Calculated properties

- NaOsH$_{2}$Cl$_{8}$ (space group C2/m, #12): r2SCAN+rVV10 average Bader volume of Na 9.3 Å^3, average Bader volume of Os 12.9 Å^3, average Bader volume of H 3.7 Å^3, average Bader volume of Cl 30.2 Å^3
- ordered Rb$_{0.5}$K$_{0.5}$BiS$_{2}$ (space group C2, #5): HSE06 calculated minimum direct band gap 2.40 eV, calculated E$_{g}$^SOC 1.86 eV, calculated smallest direct gap including spin–orbit coupling (SOC) 1.86 eV
- Rh$_{3}$CuIn$_{4}$ (space group I4/mmm, #139): r2SCAN In NQCC (absolute value) 115 MHz, max. NQR freq. (In) 19.0 MHz
- Ca$_{2}$Ir$_{4}$GeP$_{3}$ (space group P$\bar{4}$m2, #115): r2SCAN volume-normalised absorption cross-section of a small spherical particle in water over 400–700 nm 20 μm²/μm³, volume-normalised absorption cross-section of a small spherical particle in water over 700–1350 nm 5.6 μm²/μm³
- Li$_{6}$Hf$_{2}$O$_{7}$ (space group C2/c, #15): r2SCAN SOC-corrected cohesive energy 5.58 eV atom⁻¹
- zircon-type europium orthovanadate: r2SCAN bulk/shear modulus ratio 2.70, speed of sound (longitudinal) 5.91 km/s, transverse acoustic velocity 2.94 km/s, average sound velocity 3.30 km/s, Debye temp. 409 K, minimal lattice thermal conductivity (k$_{min}$) 1.1 W/m·K
- C$_{4}$H$_{4}$N$_{6}$S$_{4}$Zn (space group P2$_{1}$2$_{1}$2$_{1}$, #19): r2SCAN+rVV10 modulus of rigidity (G) 10.4 GPa, Young's modulus (Y) 26.2 GPa, Poisson's ratio 0.26, crystal density 2.20 g/cm³, bulk modulus B 17.8 GPa, Ranganathan–Ostoja-Starzewski anisotropy index 0.44
- Sc$_{2}$Al$_{2}$Ge$_{2}$C (space group I4/mmm, #139): r2SCAN (remark: metallic, and in good metals electrons carry most of the heat) bulk/shear modulus ratio 1.52, speed of sound (longitudinal) 6.75 km/s, transverse acoustic velocity 4.00 km/s, average sound velocity 4.43 km/s, Debye temp. 522 K, minimal lattice thermal conductivity (k$_{min}$) 1.3 W/m·K